First-principles data

crystal, symmetry, case, functional, remark, result, expt.
Cu4ZnCdAl2Te8, Amm2, -, HSE06, doubtful: it includes the strain energy of another functional's geometry, formation energy -0.40 eV per atom, -
SrCu3O4, Cmmm, "neutral antisite Sr on the Cu sublattice (Sr(Cu)) (site 2 of 2), 32-atom supercell", r2SCAN, doubtful, calculated widest gap near the Fermi level 0.470 eV; calculated gap between filled and empty levels 0.470 eV, -
β-TeI, C2/m, "Se substituting for Te (5-fold site), 1 in 12", r²SCAN+D3(BJ), -, substitution energy 0.18 eV, -
SnGe11, Pmm2, -, r²SCAN+rVV10, -, density of states within about 0.4 eV of the Fermi level 0.030 states/eV per atom, -
Sr2RuCoO6, C2/m, "neutral Ru vacancy, 40-atom cell, from the pure elements", r²SCAN+rVV10, doubtful: it includes the strain energy of another functional's geometry, formation energy 4.97 eV, -
Pb2SeTe, Pmn21, "(110)-oriented surface, 12.6 Å thick", LDA, -, electron affinity 4.26 eV, -
Rb2LiVF6, Fm-3m, -, LDA, "doubtful: the average over energy may be far from the value at the Fermi level itself, and can even change the other way", density of states within about 0.4 eV of the Fermi level 0.417 states/eV per atom, -
Mg3Sc3Pd2Au, P-62m, "(10-10)-oriented surface, 6.2 Å thick", HSE12, -, work function 3.37 eV, -
skippenite (Bi2Se2Te), R-3m, "Si substituting for Se, 1 in 14", PBEsol+D3(BJ), doubtful: it includes the strain energy of another functional's geometry, substitution energy 2.02 eV, -
monoclinic Ba2CuSi2O7, -, "neutral Ba vacancy (V(Ba)), 24-atom supercell", r2SCAN, -, mean outward shift of the defect site's first shell of neighbours 0.163 Å; largest shift of a host atom 0.477 Å, -
Ta2Cr2O11, R-3m, "S dopant on an O site (S(O)) (site 3 of 3), 1 out of 22", PBEsol+DMFT, -, largest lasting moment of a d shell in the paramagnet 0.000 μB; largest instantaneous moment of a d shell 1.726 μB, -
Zr3Ni8Al, Cm, "Nb dopant on a Zr site (Nb(Zr)) (next to 1 Al, 12 Ni and 3 Zr), 1 out of 9", optPBE-vdW, -, density of states within about 0.4 eV of the Fermi level 0.853 states/eV per atom, -
rutile-type IrO2, -, "Be dopant on an Ir site (Be(Ir)), 1 out of 8", PBEsol, -, density of states within about 0.4 eV of the Fermi level 0.432 states/eV per atom, -
ScI3, -, "Ti dopant on a Sc site (Ti(Sc)) in a sheet, 1 out of 8", AM05, -, electron affinity 4.52 eV, -
SbSe2, C2/m, -, HSE12s, -, calculated smallest direct gap 1.419 eV, -
GeGaSbSe, P3m1, "freestanding sheet, 1L", r²SCAN+D3(BJ), -, cleavage energy 0.27 J/m², -
RbO8, C2/m, "(100)-oriented surface, 10.5 Å thick", PBEsol, -, mean distance to the nearest neighbour 1.413 Å; distance between the film's outermost nuclei 10.23 Å; shortest distance between two atoms 1.221 Å, -
La8Ge5Te, I-4, "neutral Ge vacancy (V(Ge)) (site 2 of 2), 28-atom supercell", PBEsol, -, density of states within about 0.4 eV of the Fermi level 0.851 states/eV per atom, -
simple hexagonal graphite (C), -, "freestanding sheet, 4-layer slab", rMGGAC, doubtful, work function 4.26 eV, "C (graphene): work function 4.5 eV (monolayer, undoped)"
Ca2RhZn3, P63/mmc, -, PBEsol, -, elastic constant C33 130.6 GPa; elastic constant C44 40.10 GPa; Poisson's ratio (Hill average) 0.311; longitudinal speed of sound in a polycrystal 4.405 km/s; transverse speed of sound in a polycrystal 2.308 km/s; elastic Debye temperature 292.2 K, -
Sc4Ge2O, I4/mmm, "(100) surface, 10.3 Å film", vdW-DF3-opt1, -, density of states within about 0.2 eV of the Fermi level 1.000 states/eV per atom, -
Ac2SiBr2, P-3m1, "freestanding sheet, 3-layer slab", HSE06+D3(BJ), -, ionization energy 4.92 eV, -
Mg3BN3, P4/mmm, "Si dopant on a N site (Si(N)) (6-fold site), 1 out of 24", PBEsol, "doubtful: the moment doesn't fit the electron count, so bands are partly filled on this k-mesh", calculated widest gap near the Fermi level 0.477 eV; calculated gap between filled and empty levels 0.000 eV, -
Ba8CuGa2, C2/m, "(110)-oriented surface, 10.8 Å thick", r²SCAN+SOC, -, work function 2.26 eV, -